First-principles data

Compound	System	Theory	Remark	Result
the aqueous cleavage of the Si-Si bond of SiH2(OH)-Si(OH)3 (a cluster model of silicon) by F⁻	3 further explicit waters, etchant at 1 mol/L, associative path	ωB97M-V/SMD//B3LYP-D4	this method missed its lab check	free energy of the pre-reaction complex with respect to the isolated reactants at 25 °C 8.4 kJ/mol; Gibbs free energy at 25 °C of adduct intermediate Int1 referenced to the infinitely separated reactants 19.1 kJ/mol; ΔG(separated reactants → TS2) for Si–Si bond cleavage at 25 °C 67.2 kJ/mol; ΔG(IM2) relative to isolated reactants (bond cleaved, new group on central atom, T = 25 °C) 58.1 kJ/mol; Gibbs free energy change at 25 °C from the separated reactants to the third transition state (2 H transfers) 62.5 kJ/mol; ΔG of the product complex vs. separated reactants (25 °C) -109.2 kJ/mol
the aqueous cleavage of the Ge-O bond of Ge(OH)3-OSi(OH)3 (a cluster model of SiGe's oxide) by HF with H3O⁺	3 further explicit waters, etchant at 1 mol/L, its parts already together, associative path	r²SCAN-D4/SMD//B3LYP-D4	this method missed its lab check	free energy of the pre-reaction complex with respect to the isolated reactants at 25 °C 18.8 kJ/mol; Gibbs free energy difference ΔG at 25 °C of transition state 1 (Ge-F formation accompanied by H transfer) with respect to the sum of the isolated reactants 24.9 kJ/mol; Gibbs free energy at 25 °C of adduct intermediate Int1 referenced to the infinitely separated reactants 12.6 kJ/mol; relative free energy of the second transition structure (H transfer) at 25 °C, with the sum of the isolated reactants set to zero 11.5 kJ/mol; relative free energy at 25 °C of the adduct formed as the second intermediate, with the sum of the isolated reactants set to zero 11.5 kJ/mol; ΔG(TS3, Ge–O cleavage) vs. separated reactants at 25 °C 20.4 kJ/mol
the aqueous cleavage of the Si-N bond of Si(NH2)2F-NHSiH3 (a cluster model of silicon nitride) by F⁻	no further explicit waters, etchant at 1 mol/L, associative path	DLPNO-CCSD(T)/CBS//B3LYP-D4 plus ωB97M-V/SMD solvation	this method missed its lab check; with so few waters the separated reactants lie too high, so the etchant seems too reactive	free energy of the pre-reaction complex with respect to the isolated reactants at 25 °C -4.4 kJ/mol; ΔG‡(TS1) vs. separated reactants (Si–F formation, 25 °C) 13.7 kJ/mol; Gibbs free energy of the intermediate (adduct) relative to the separated reactants at 25 °C -61.5 kJ/mol; free energy of the second transition state (Si–N bond breaking) relative to the isolated reactants at 25 °C 63.1 kJ/mol; ΔG of the product complex vs. separated reactants (25 °C) 34.2 kJ/mol
aqueous cleavage of the Ge-S bond of Ge(OH)3-SGeH3 (a cluster model of sulfur-passivated germanium) by HF with H3O⁺	associative reaction path, 1 M etchant as a preformed complex, 3 added explicit waters	ωB97M-V/C-PCM//B3LYP-D4	this method missed its lab check	free energy of the pre-reaction complex with respect to the isolated reactants at 25 °C 21.6 kJ/mol; Gibbs free energy at 25 °C of adduct intermediate Int1 referenced to the infinitely separated reactants 52.8 kJ/mol; relative free energy of the second transition structure (H transfer) at 25 °C, with the sum of the isolated reactants set to zero 71.2 kJ/mol; relative free energy at 25 °C of the adduct formed as the second intermediate, with the sum of the isolated reactants set to zero 40.0 kJ/mol; ΔG of the product complex vs. separated reactants (25 °C) 43.5 kJ/mol
aqueous cleavage of the Sn-O bond of Sn(OH)3-OZn(OH)(H2O)2 (a cluster model of an oxide of In, Ga, Zn or Sn, such as IGZO or ITO) by F⁻	pathway with the entering group first bound to the metal, at 1 M etchant with 3 more explicit waters	LC-ωPBE-D3(BJ)/SMD//B3LYP-D4	this method missed its lab check; includes the metal's uptake of water; the metal may hold too few waters; forms with a further bridge, which can be much lower, were left out	free energy of the pre-reaction complex with respect to the isolated reactants at 25 °C -80.2 kJ/mol; ΔG‡(TS1) vs. separated reactants (Sn–F formation, 25 °C) -40.0 kJ/mol; relative free energy of the pre-cleavage intermediate carrying a new non-aqua ligand on the metal (25 °C, sum of isolated reactants set to zero) -92.6 kJ/mol; free energy of the second transition state (Sn–O bond breaking) relative to the isolated reactants at 25 °C -38.0 kJ/mol; ΔG of the product complex vs. separated reactants (25 °C) -79.7 kJ/mol
aqueous cleavage of the Si-O bond of Si(OH)3-OAs(OH)2 (a cluster model of arsenic-doped oxide) by F⁻	explicit solvation by 3 further H2O, 1 mol dm⁻³ etchant, by an associative mechanism	ωB97M-V/SMD//B3LYP-D4	this method missed its lab check	free energy of the pre-reaction complex with respect to the isolated reactants at 25 °C 12.4 kJ/mol; ΔG‡(TS1) vs. separated reactants (Si–F formation, 25 °C) 40.0 kJ/mol; Gibbs free energy of the intermediate (adduct) relative to the separated reactants at 25 °C 25.4 kJ/mol; free energy of the second transition state (Si–O bond breaking) relative to the isolated reactants at 25 °C 42.4 kJ/mol; ΔG of the product complex vs. separated reactants (25 °C) 29.1 kJ/mol
reaction of aqueous HCl with Ga(OH)2(H2O)-OZn(OH)(H2O)2 (a model cluster for oxides of In, Ga, Zn or Sn, including IGZO and ITO) that breaks the Ga-O bond	extra explicit H2O: 3, etchant: 1 mol/L, preassociated, pathway: metal binds incoming ligand first	PBE0-D3(BJ)/SMD//B3LYP-D4	this method missed its lab check; includes the metal's uptake of water; the metal may hold too few waters; forms with a further bridge, which can be much lower, were left out	free energy of the pre-reaction complex with respect to the isolated reactants at 25 °C -56.7 kJ/mol; ΔG‡(TS1) vs. separated reactants (Ga–Cl formation, 25 °C) -26.3 kJ/mol; relative free energy of the pre-cleavage intermediate carrying a new non-aqua ligand on the metal (25 °C, sum of isolated reactants set to zero) -54.7 kJ/mol; free energy of the second transition state (Ga–O bond breaking) relative to the isolated reactants at 25 °C -14.9 kJ/mol; ΔG of the product complex vs. separated reactants (25 °C) -28.8 kJ/mol
aqueous cleavage of the Hf-O bond of Hf(OH)3-OAl(OH)2(H2O) (a cluster model of doped or mixed HfO2) by OH⁻	reactants plus 3 explicit H2O, etchant conc. 1 M, hydrolysis route	r²SCAN-D4/SMD//B3LYP-D4	this method missed its lab check; includes the metal's uptake of water; the metal may hold too few waters; forms with a further bridge, which can be much lower, were left out	free energy of the pre-reaction complex with respect to the isolated reactants at 25 °C -104.8 kJ/mol; free energy change from the separate reactants to the Hf-O bond-breaking transition state at 25 °C -65.0 kJ/mol; ΔG of the product complex vs. separated reactants (25 °C) -99.3 kJ/mol
the aqueous cleavage of the Ge-H bond of Ge(SiH3)2F-H (a cluster model of SiGe) by HF	3 further explicit waters, etchant at 1 mol/L, associative path	r²SCAN-D4/SMD//B3LYP-D4	this method missed its lab check	free energy of the pre-reaction complex with respect to the isolated reactants at 25 °C 26.2 kJ/mol; Gibbs free energy of the intermediate (adduct) relative to the separated reactants at 25 °C 33.3 kJ/mol; Gibbs free energy of TS2 (Ge–H bond cleavage with H transfer) relative to the separated reactants at 25 °C 101.8 kJ/mol; ΔG of the product complex vs. separated reactants (25 °C) 1.3 kJ/mol
Si-Si scission by OH⁻(aq) (Si model cluster: SiH2(OH)-SiH2OH)	explicit solvation by 3 further H2O, 1 mol dm⁻³ etchant, by an associative mechanism	LC-ωPBE-D3(BJ)/SMD//B3LYP-D4	this method missed its lab check	free energy of the pre-reaction complex with respect to the isolated reactants at 25 °C -13.4 kJ/mol; Gibbs free energy difference ΔG at 25 °C of transition state 1 (Si-O formation accompanied by H transfer) with respect to the sum of the isolated reactants 25.5 kJ/mol; Gibbs free energy at 25 °C of adduct intermediate Int1 referenced to the infinitely separated reactants 16.0 kJ/mol; ΔG(separated reactants → TS2) for Si–Si bond cleavage at 25 °C 47.7 kJ/mol; ΔG(IM2) relative to isolated reactants (bond cleaved, new group on central atom, T = 25 °C) 18.2 kJ/mol; relative Gibbs energy of the third transition state (hydrogen transfer, 25 °C, separated reactants = 0) 21.6 kJ/mol
Si–F bond scission via acid hydrolysis with H3O⁺(aq) in the post-halogen-etch silicon model cluster Si(SiH3)3–F	adduct-free direct pathway, 1 M etchant, 3 added explicit waters	ωB97M-V/SMD//B3LYP-D4	this method missed its lab check; probably too high, as the hydronium must stay beside the bond	free energy of the pre-reaction complex with respect to the isolated reactants at 25 °C 35.2 kJ/mol; ΔG of the product complex vs. separated reactants (25 °C) 66.6 kJ/mol
Ge–H bond cleavage in GeF3-H by HF in aqueous solution	explicit solvation by 3 further H2O, 1 mol dm⁻³ etchant, by an associative mechanism	LC-ωPBE-D3(BJ)/SMD//B3LYP-D4	this method missed its lab check	free energy of the pre-reaction complex with respect to the isolated reactants at 25 °C 33.3 kJ/mol; Gibbs free energy at 25 °C of adduct intermediate Int1 referenced to the infinitely separated reactants 15.5 kJ/mol; ΔG(TS2, Ge–F formation + H transfer) vs. separated reactants at 25 °C 56.5 kJ/mol; relative free energy at 25 °C of the adduct formed as the second intermediate, with the sum of the isolated reactants set to zero 16.7 kJ/mol; Gibbs energy of the third transition state relative to the separated reactants (Ge-H breaks and H transfer, 25 °C) 88.4 kJ/mol; ΔG of the product complex vs. separated reactants (25 °C) -20.4 kJ/mol
the aqueous cleavage of the Si-C bond of Si(OH)3-CH2NH2 (a cluster model of a low-k film, as made or after a plasma) by water	3 further explicit waters, in pure water, associative path	ωB97M-V/SMD//B3LYP-D4	this method missed its lab check	free energy of the pre-reaction complex with respect to the isolated reactants at 25 °C 4.3 kJ/mol; ΔG‡(TS1) vs. separated reactants (Si–O formation, 25 °C) 50.8 kJ/mol; Gibbs free energy of the intermediate (adduct) relative to the separated reactants at 25 °C 22.2 kJ/mol; relative free energy of TS2 at 25 °C (Si-C cleavage and H transfer, separated reactants taken as zero) 100.8 kJ/mol; ΔG of the product complex vs. separated reactants (25 °C) -105.4 kJ/mol
the aqueous cleavage of the Si-Ge bond of Si(GeH3)F2-GeH3 (a cluster model of SiGe) by OH⁻	3 further explicit waters, etchant at 1 mol/L, associative path	PBE0-D3(BJ)/SMD//B3LYP-D4	this method missed its lab check	free energy of the pre-reaction complex with respect to the isolated reactants at 25 °C 43.9 kJ/mol; Gibbs free energy at 25 °C of adduct intermediate Int1 referenced to the infinitely separated reactants -44.5 kJ/mol; free energy of the second transition state (Si–Ge bond breaking) relative to the isolated reactants at 25 °C -19.8 kJ/mol; ΔG(IM2) relative to isolated reactants (bond cleaved, new group on central atom, T = 25 °C) -36.0 kJ/mol; relative Gibbs energy of the third transition state (hydrogen transfer, 25 °C, separated reactants = 0) -34.9 kJ/mol; ΔG of the product complex vs. separated reactants (25 °C) -125.8 kJ/mol
Al-O cleavage by aqueous acetic acid in an Al(OH)2(H2O)-OAl(OH)2(H2O) cluster representing Al2O3	pathway with the entering group first bound to the metal, at 1 M etchant with 3 more explicit waters	PBE0-D3(BJ)/SMD//B3LYP-D4	this method missed its lab check; includes the metal's uptake of water; the metal may hold too few waters; forms with a further bridge, which can be much lower, were left out	free energy of the pre-reaction complex with respect to the isolated reactants at 25 °C -16.4 kJ/mol; Gibbs free energy difference ΔG at 25 °C of transition state 1 (Al-O formation accompanied by H transfer) with respect to the sum of the isolated reactants 12.3 kJ/mol; relative free energy of the pre-cleavage intermediate carrying a new non-aqua ligand on the metal (25 °C, sum of isolated reactants set to zero) -35.7 kJ/mol; free energy of the second transition state (Al–O bond breaking) relative to the isolated reactants at 25 °C 13.7 kJ/mol; ΔG of the product complex vs. separated reactants (25 °C) -16.9 kJ/mol
aqueous cleavage of the Si-O bond of Si(OH)2-O in the ring Si(OH)2O(Si(OH)2O)3 (a cluster model of SiO2) by water	3 additional explicit water molecules, pure water, associative mechanism	ωB97M-V/SMD//B3LYP-D4	this method missed its lab check	free energy of the pre-reaction complex with respect to the isolated reactants at 25 °C -7.9 kJ/mol; ΔG‡(TS1) vs. separated reactants (Si–O formation, 25 °C) 40.4 kJ/mol; Gibbs free energy at 25 °C of adduct intermediate Int1 referenced to the infinitely separated reactants 35.9 kJ/mol; relative free energy at 25 °C of the adduct formed as the second intermediate, with the sum of the isolated reactants set to zero 71.6 kJ/mol; relative Gibbs energy of the third transition state (hydrogen transfer, 25 °C, separated reactants = 0) 74.0 kJ/mol; G_rel of the 3rd intermediate (adduct, T = 25 °C, zero at isolated reactants) 62.2 kJ/mol
aqueous reaction of H3PO4 with SiF3–NHSiH3 (a molecular model of silicon nitride) to cleave the Si–N linkage	explicit solvation by 3 further H2O, 1 mol dm⁻³ etchant, by an associative mechanism	ωB97M-V/SMD//B3LYP-D4	this method missed its lab check	free energy of the pre-reaction complex with respect to the isolated reactants at 25 °C 26.3 kJ/mol; ΔG‡(TS1) vs. separated reactants (Si–O formation, 25 °C) 29.7 kJ/mol; Gibbs free energy at 25 °C of adduct intermediate Int1 referenced to the infinitely separated reactants 12.2 kJ/mol; relative free energy of the second transition structure (H transfer) at 25 °C, with the sum of the isolated reactants set to zero 23.0 kJ/mol; relative free energy at 25 °C of the adduct formed as the second intermediate, with the sum of the isolated reactants set to zero -12.1 kJ/mol; G(TS3, Si-O forming) − G(separated reactants) at 25 °C 6.9 kJ/mol
aqueous cleavage of the Si-N bond of Si(NH2)2F-NHSiH3 (a cluster model of silicon nitride) by HO2⁻ (keeping its O-O bond)	explicit solvation by 3 further H2O, 1 mol dm⁻³ etchant, by an associative mechanism	LC-ωPBE-D3(BJ)/SMD//B3LYP-D4	this method missed its lab check	free energy of the pre-reaction complex with respect to the isolated reactants at 25 °C 13.8 kJ/mol; ΔG‡(TS1) vs. separated reactants (Si–O formation, 25 °C) 32.5 kJ/mol; Gibbs free energy at 25 °C of adduct intermediate Int1 referenced to the infinitely separated reactants -4.4 kJ/mol; relative free energy at 25 °C of the adduct formed as the second intermediate, with the sum of the isolated reactants set to zero 27.9 kJ/mol; ΔG(TS3, Si–N cleavage) vs. separated reactants at 25 °C 42.2 kJ/mol; ΔG of the product complex vs. separated reactants (25 °C) -21.9 kJ/mol
cleavage of the Ga–N bond by H2SO4 in water for the Ga(OH)2(H2O)-NHGa(OH)2(H2O) cluster model of GaN	extra explicit H2O: 3, etchant: 1 mol/L, preassociated, pathway: metal binds incoming ligand first	ωB97M-V/SMD//B3LYP-D4	this method missed its lab check; includes the metal's uptake of water; the metal may hold too few waters; forms with a further bridge, which can be much lower, were left out	free energy of the pre-reaction complex with respect to the isolated reactants at 25 °C -36.8 kJ/mol; relative free energy of the pre-cleavage intermediate carrying a new non-aqua ligand on the metal (25 °C, sum of isolated reactants set to zero) -67.3 kJ/mol; free energy of the second transition state (Ga–N bond breaking) relative to the isolated reactants at 25 °C -2.5 kJ/mol; ΔG of the product complex vs. separated reactants (25 °C) -68.6 kJ/mol
the aqueous cleavage of the Al-O bond of AlF2(H2O)-OAl(OH)2(H2O) (a cluster model of Al2O3) by acid hydrolysis with H3O⁺	3 further explicit waters, etchant at 1 mol/L, hydrolysis	LC-ωPBE-D3(BJ)/SMD//B3LYP-D4	this method missed its lab check; includes the metal's uptake of water; the metal may hold too few waters; forms with a further bridge, which can be much lower, were left out	free energy of the pre-reaction complex with respect to the isolated reactants at 25 °C -34.5 kJ/mol; free energy change from the separate reactants to the Al-O bond-breaking transition state at 25 °C 19.7 kJ/mol; ΔG of the product complex vs. separated reactants (25 °C) -9.4 kJ/mol
aqueous-phase Si–O bond scission by H3PO4 + H3O⁺ in the SiO2 model cluster Si(OH)F2-OSiH3	associative reaction path, 1 M etchant as a preformed complex, 3 added explicit waters	PBE0-D3(BJ)/SMD//B3LYP-D4	this method missed its lab check	free energy of the pre-reaction complex with respect to the isolated reactants at 25 °C 15.1 kJ/mol; ΔG‡(TS1) vs. separated reactants (Si–O formation, 25 °C) 38.0 kJ/mol; Gibbs free energy at 25 °C of adduct intermediate Int1 referenced to the infinitely separated reactants 27.6 kJ/mol; relative free energy of the second transition structure (H transfer) at 25 °C, with the sum of the isolated reactants set to zero 52.4 kJ/mol; relative free energy at 25 °C of the adduct formed as the second intermediate, with the sum of the isolated reactants set to zero 50.6 kJ/mol; ΔG(TS3, Si–O cleavage) vs. separated reactants at 25 °C 55.0 kJ/mol
the aqueous cleavage of the Y-O bond of YCl2(H2O)-OY(OH)2(H2O) (a cluster model of Y2O3) by F⁻	3 further explicit waters, etchant at 1 mol/L, a path on which the metal first binds the new group	PBE0-D3(BJ)/SMD//B3LYP-D4	this method missed its lab check; includes the metal's uptake of water; the metal may hold too few waters; forms with a further bridge, which can be much lower, were left out	free energy of the pre-reaction complex with respect to the isolated reactants at 25 °C -72.2 kJ/mol; ΔG‡(TS1) vs. separated reactants (Y–F formation, 25 °C) -38.9 kJ/mol; relative free energy of the pre-cleavage intermediate carrying a new non-aqua ligand on the metal (25 °C, sum of isolated reactants set to zero) -83.9 kJ/mol; free energy of the second transition state (Y–O bond breaking) relative to the isolated reactants at 25 °C -41.9 kJ/mol; ΔG of the product complex vs. separated reactants (25 °C) -49.2 kJ/mol
wet-chemical oxidation of the germanium–silicon bond in Ge(OH)3–SiH3 (SiGe cluster model) by aqueous peracetic acid	3 extra explicit H2O, [etchant] = 1 M, multistep oxidation pathway	LC-ωPBE-D3(BJ)/SMD//B3LYP-D4	this method missed its lab check	free energy of the pre-reaction complex with respect to the isolated reactants at 25 °C 22.0 kJ/mol; Gibbs activation energy ΔG‡ of TS1 measured from the separate reactants (2 H transfers with formation of the Si-O bond, 25 °C) 76.9 kJ/mol; relative Gibbs free energy of Int1 (bond unbroken, 25 °C, separated reactants = 0) 75.5 kJ/mol; relative free energy of the second transition structure (H transfer) at 25 °C, with the sum of the isolated reactants set to zero 78.7 kJ/mol; Gibbs energy of the second intermediate relative to the separated reactants (with the bond whole, 25 °C) 81.8 kJ/mol; Gibbs energy of the third intermediate relative to the separated reactants (with the bond broken and nothing in its place, 25 °C) 37.8 kJ/mol
reaction of SiF3-H with F⁻ in water that breaks the Si–H bond	explicit solvation by 3 further H2O, 1 mol dm⁻³ etchant, by an associative mechanism	DLPNO-CCSD(T)/CBS//B3LYP-D4 plus ωB97M-V/SMD solvation	this method missed its lab check	free energy of the pre-reaction complex with respect to the isolated reactants at 25 °C 31.5 kJ/mol; Gibbs free energy at 25 °C of adduct intermediate Int1 referenced to the infinitely separated reactants -30.6 kJ/mol; free energy of the second transition state (formation of the Si–O bond) relative to the isolated reactants at 25 °C -9.8 kJ/mol; relative free energy at 25 °C of the adduct formed as the second intermediate, with the sum of the isolated reactants set to zero -10.9 kJ/mol; Gibbs energy of the third transition state relative to the separated reactants (Si-H breaks and 3 H transfers, 25 °C) 57.7 kJ/mol; ΔG of the product complex vs. separated reactants (25 °C) -119.0 kJ/mol
the aqueous oxidation of the Si-Si bond of SiH2(OH)-SiH2CH3 (a cluster model of carbon-doped silicon) by HO2⁻	3 further explicit waters, etchant at 1 mol/L, multistep oxidation	LC-ωPBE-D3(BJ)/SMD//B3LYP-D4	this method missed its lab check	free energy of the pre-reaction complex with respect to the isolated reactants at 25 °C -7.6 kJ/mol; ΔG‡(TS1) vs. separated reactants (Si–O formation, 25 °C) 27.6 kJ/mol; Gibbs free energy of the intermediate (adduct) relative to the separated reactants at 25 °C 7.1 kJ/mol; ΔG(25 °C) for separated reactants → TS2 (Si–Si and O–O cleavage with Si–O formation and H transfer) 51.9 kJ/mol; ΔG of the product complex vs. separated reactants (25 °C) -547.4 kJ/mol
water attack on the SiN_x model cluster Si(NHSiH3)(NH2)2-NH2 in the aqueous phase with rupture of the Si–N bond	3 additional explicit water molecules, pure water, associative mechanism	PBE0-D3(BJ)/SMD//B3LYP-D4	this method missed its lab check	free energy of the pre-reaction complex with respect to the isolated reactants at 25 °C 1.5 kJ/mol; ΔG‡(TS1) vs. separated reactants (Si–O formation, 25 °C) 72.5 kJ/mol; Gibbs free energy at 25 °C of adduct intermediate Int1 referenced to the infinitely separated reactants -10.0 kJ/mol; relative free energy of the second transition structure (H transfer) at 25 °C, with the sum of the isolated reactants set to zero 9.3 kJ/mol; relative free energy at 25 °C of the adduct formed as the second intermediate, with the sum of the isolated reactants set to zero -5.7 kJ/mol; G_rel of the 3rd intermediate (adduct, T = 25 °C, zero at isolated reactants) -22.2 kJ/mol
the aqueous cleavage of the Si-O bond of SiF3-OSi(OSiH3)3 (a cluster model of SiO2) by F⁻	3 further explicit waters, etchant at 1 mol/L, associative path	r²SCAN-D4/SMD//B3LYP-D4	this method missed its lab check	free energy of the pre-reaction complex with respect to the isolated reactants at 25 °C 25.2 kJ/mol; Gibbs free energy at 25 °C of adduct intermediate Int1 referenced to the infinitely separated reactants -38.9 kJ/mol; free energy of the second transition state (formation of the Si–O bond) relative to the isolated reactants at 25 °C -22.4 kJ/mol; relative free energy at 25 °C of the adduct formed as the second intermediate, with the sum of the isolated reactants set to zero -43.0 kJ/mol; Gibbs free energy change at 25 °C from the separated reactants to the third transition state (3 H transfers) -14.8 kJ/mol; G_rel of the 3rd intermediate (adduct, T = 25 °C, zero at isolated reactants) -17.1 kJ/mol
the aqueous cleavage of the B-N bond of B(OH)2-NHSiH3 (a cluster model of SiBN) by water (helped by H3PO4)	3 further explicit waters, etchant at 1 mol/L, associative path	ωB97M-V/C-PCM//B3LYP-D4	this method missed its lab check	free energy of the pre-reaction complex with respect to the isolated reactants at 25 °C 28.0 kJ/mol; ΔG‡(TS1) vs. separated reactants (B–O formation, 25 °C) 72.3 kJ/mol; Gibbs free energy at 25 °C of adduct intermediate Int1 referenced to the infinitely separated reactants 40.4 kJ/mol; relative free energy at 25 °C of the adduct formed as the second intermediate, with the sum of the isolated reactants set to zero 17.3 kJ/mol; ΔG(TS3, B–N cleavage) vs. separated reactants at 25 °C 30.8 kJ/mol; ΔG of the product complex vs. separated reactants (25 °C) -17.7 kJ/mol
the aqueous cleavage of the Si-O bond of Si(CH3)3-OSiH3 (a cluster model of a low-k organosilicate) by F⁻	3 further explicit waters, etchant at 1 mol/L, associative path	ωB97M-V/SMD//B3LYP-D4	this method missed its lab check	free energy of the pre-reaction complex with respect to the isolated reactants at 25 °C 35.8 kJ/mol; ΔG‡(TS1) vs. separated reactants (Si–F formation, 25 °C) 85.9 kJ/mol; Gibbs free energy of the intermediate (adduct) relative to the separated reactants at 25 °C 74.9 kJ/mol; free energy of the second transition state (Si–O bond breaking) relative to the isolated reactants at 25 °C 82.6 kJ/mol; ΔG of the product complex vs. separated reactants (25 °C) 55.0 kJ/mol
aqueous cleavage of the Ge-S bond of Ge(OH)3-SGeH3 (a cluster model of sulfur-passivated germanium) by H2O2 (keeping its O-O bond)	explicit solvation by 3 further H2O, 1 mol dm⁻³ etchant, by an associative mechanism	ωB97M-V/SMD//B3LYP-D4	this method missed its lab check	free energy of the pre-reaction complex with respect to the isolated reactants at 25 °C 18.2 kJ/mol; Gibbs activation energy ΔG‡ of TS1 measured from the separate reactants (2 H transfers with formation of the Ge-O bond, 25 °C) 72.9 kJ/mol; Gibbs free energy at 25 °C of adduct intermediate Int1 referenced to the infinitely separated reactants 63.3 kJ/mol; relative free energy of the second transition structure (H transfer) at 25 °C, with the sum of the isolated reactants set to zero 105.2 kJ/mol; relative free energy at 25 °C of the adduct formed as the second intermediate, with the sum of the isolated reactants set to zero 80.9 kJ/mol; ΔG(TS3, Ge–S cleavage) vs. separated reactants at 25 °C 84.0 kJ/mol
HF-assisted hydrolysis of the Si-Cl bond of SiH(SiH3)2-Cl (cluster model of halogen-etched Si) in water	explicit solvation by 3 further H2O, 1 mol dm⁻³ etchant, by an associative mechanism	PBE0-D3(BJ)/SMD//B3LYP-D4	this method missed its lab check	free energy of the pre-reaction complex with respect to the isolated reactants at 25 °C 33.0 kJ/mol; Gibbs free energy of the intermediate (adduct) relative to the separated reactants at 25 °C 32.8 kJ/mol; relative Gibbs energy of TS2 at 25 °C (Si-Cl cleavage and 3 H transfers, separated reactants set to zero) 31.0 kJ/mol; ΔG of the product complex vs. separated reactants (25 °C) 15.2 kJ/mol
F⁻-mediated splitting of Si(OH)3-GeH3 (SiGe model cluster) at its Si–Ge bond under aqueous conditions	explicit solvation by 3 further H2O, 1 mol dm⁻³ etchant, by an associative mechanism	ωB97M-V/C-PCM//B3LYP-D4	this method missed its lab check	free energy of the pre-reaction complex with respect to the isolated reactants at 25 °C 4.2 kJ/mol; ΔG‡(TS1) vs. separated reactants (Si–F formation, 25 °C) 31.2 kJ/mol; Gibbs free energy at 25 °C of adduct intermediate Int1 referenced to the infinitely separated reactants 20.8 kJ/mol; free energy of the second transition state (Si–Ge bond breaking) relative to the isolated reactants at 25 °C 19.9 kJ/mol; ΔG(IM2) relative to isolated reactants (bond cleaved, new group on central atom, T = 25 °C) -11.8 kJ/mol; relative Gibbs energy of the third transition state (hydrogen transfer, 25 °C, separated reactants = 0) 2.3 kJ/mol